MnMoF6 (space group P63/mmc) | PET-OMat-S (machine-learned potential) (remark: without LO-TO splitting) | highest zone-center phonon frequency: 681 cm-1
orthorhombic ordered Mg0.75Hg0.25S0.75Se0.25 (space group No. 38) | v2-sregTM | calculated smallest direct gap: 1.785 eV
monoclinic MgHg2S3 (space group No. 9) | HSE06 | density: 5.826 g/cm³ | mean distance to the nearest neighbour: 2.489 Å | lattice constant a: 7.137 Å | lattice constant b: 12.36 Å | lattice constant c: 7.159 Å | β of the conventional cell: 109.6 °
tetragonal VNi5Cu2 (space group No. 139), +2.4% biaxial strain in the (001) plane | r2SCAN | volume: 11.1 Å³/atom
tetragonal SrPd2ZnAl (space group No. 119) | LDA | volume: 18.8 Å³/atom
rhombohedral ordered SbScSe1.5Te1.5 (space group No. 160), -0.5% biaxial strain in the (0001) plane | HSE06+D3 | volume: 27.4 Å³/atom
ThCr2Si2-type NpCo2Si2 | rMS-RPBEl (remark: not the ground state) | formation energy: -0.40 eV/atom
Cs3RbK2BiAs (space group P3m1) | HSE06 | calculated smallest direct gap: 0.564 eV